loss of one O atom from adsorbed CFO to the Ru(0001) surface, leaving CF* and O*; optB88-vdW//rev-vdW-DF2 (remark: not checked against measurements); ΔE of reaction with adsorbates at infinite separation -0.92 eV
amorphous RuO2 film on Ru(0001) bearing 3.8 OH/nm² (model of the native oxide on Ru), reaction MoOCl4 → MoCl4* + O*, 1.57 nm² supercell; r2SCAN+rVV10 (remark: not checked against measurements; one patch of a glass that a learned potential made; the product is barely a minimum; the reference surface relaxed to a lower form; the surface rearranged as it relaxed); ΔE, separated reactants → adsorbed products -1.54 eV
the reaction Mo(CO)6* + O* → Mo(CO)5* + CO2* on Mo(321); r2SCAN+rVV10//rev-vdW-DF2 (remark: this method puts whole depositions too far uphill); ΔE of reaction with adsorbates at infinite separation 0.04 eV
decomposition of adsorbed CH3N(CH3)NH to adsorbed N(CH3)2 and adsorbed NH on N/Ti-terminated TiN(100); rev-vdW-DF2 (remark: not checked against measurements); ΔE of reaction with adsorbates at infinite separation -0.40 eV
loss of one H atom from adsorbed CH3N(CH)CH3 to the Cu(111) surface, leaving CH3N(CH)CH2* and H*; RPBE//rev-vdW-DF2 (remark: not checked against measurements); ΔE of reaction with adsorbates at infinite separation 0.69 eV
H-covered Si(001)-2×1 with rebonded SB steps, reaction Cl(g) + H* → HCl(g) (abstraction by a radical) at a surface Si atom that is rebonded to a step, 4.73 nm² cell; HSE06-D3(BJ)//r2SCAN+rVV10 with a ωB97M-V cluster correction (remark: not checked against measurements; the path is probably at a poor site); reaction energy from separated reactants to separated products -0.97 eV; reaction energy from separated reactants to adsorbed products, before desorption -1.12 eV; desorption energy of the volatile product 0.15 eV
a-SiO2 (4.1 OH/nm²), reaction [C2H3O2]* + Ru(acac)2(CO)2 → [C2H3O2]Ru(acac)2(CO)* + CO (Ru(acac)2(CO)2 = bis(acetylacetonato)dicarbonylruthenium) at a full inhibitor layer of acetic acid (bound by AcOH + OH* → C2H3O2* + H2O; 3.4 per nm²), 1.45 nm² supercell; rev-vdW-DF2//r2SCAN+rVV10 (remark: not checked against measurements; one patch of a glass that a learned potential made; the separated products may be too high; the slab has a lower form); reaction energy from the separated reactants to the separated products 0.75 eV
the reaction HN(CH3)2* → CH3NHCH2* + H* on Ir(111); optB88-vdW//rev-vdW-DF2 (remark: not checked against measurements); ΔE of reaction with adsorbates at infinite separation -0.20 eV